crystal, space group, functional, "B_R (300 K, PBEsol) [GPa]"
molybdenum nickel boride MoNiB₂, "Pnma, no. 62", "PBEsol, Reuss's bound at 300 K", 297.6
lithium iridium germanide LiIr₂Ge, "Fm-3m, no. 225", "PBEsol, Reuss's bound at 300 K", 220.7
Pr-Mg-Au-Pb compound Pr₃Mg₂Au₃Pb, "Amm2, no. 38", "PBEsol, Reuss's bound at 300 K", 68.9
Tl-Pb compound Tl₃Pb, "Pm-3m, no. 221", "PBEsol, Reuss's bound at 300 K", 36